Computed values

ZrNCl, ultrathin sheet, in-plane uniaxial ε = +1.5%, ⊥ shortest lattice translation, other dimensions kept constant by DFT (r2SCAN) → EA 4.77 eV
LaAgSb2 in P4/nmm, -2.4% biaxial strain in the (100) plane by DFT-PBEsol → half-trace of the in-plane stress tensor (compression negative) -2.994 GPa
ordered Ga0.5Al0.5P0.5Sb0.5 in R3m by HSE06@PBE → computed band-gap energy 0.89 eV
In3P2As in P3m1 by hybrid DFT (HSE06) → computed band-gap energy 0.54 eV